{"compound": "La-Rh compound La2Rh", "space_group": "R-3m", "method": "revTPSS", "average DOS within approximately ±0.2 eV of the Fermi level [states/eV per atom]": 1.078, "avg. Fermi velocity vF [10⁵ m/s]": 3.319}